First-principles data

Task: estimate the DFT-PBE result for FeNiB2 (space group Amm2) (-2.4% biaxial strain in the (001) plane).
Answer: net moment 0.29 μB/atom

Q: What does LAK give for Fe2PtNi (space group Cmmm)?
A: The net moment is 1.78 μB/atom.